DFT results

the reaction SiH4* → SiH3* + H* on Ru(0001) precovered with 11.8 Si per nm², 1.02 nm² cell / optB88-vdW//rev-vdW-DF2 (remark: the same calculation in rev-vdW-DF2 missed its lab check on clean surfaces' barriers; the layer has a lower arrangement that the search missed) / transition-state energy referenced to the vapour-phase reactant: 0.03 eV
*MoCl4 → *MoCl3 + *Cl on Mo(110) predosed with oxygen to 6.2 atoms nm⁻², in-plane cell area 1.12 nm² / optB88-vdW//rev-vdW-DF2 (remark: the same calculation in rev-vdW-DF2 missed its lab check on clean surfaces' barriers; the layer rearranges into a higher form than its reference, and a lower one may exist) / transition-state energy referenced to the vapour-phase reactant: -4.11 eV / ETS(covered) − ETS(clean), both relative to the gas phase: 1.36 eV
the reaction Al(acac)(CH3)2* → Al(acac)(CH3)* + CH3* on Rh(111), acac: acetylacetonate / optB88-vdW//rev-vdW-DF2 (remark: the same calculation in rev-vdW-DF2 missed its lab check) / transition-state energy referenced to the vapour-phase reactant: -2.04 eV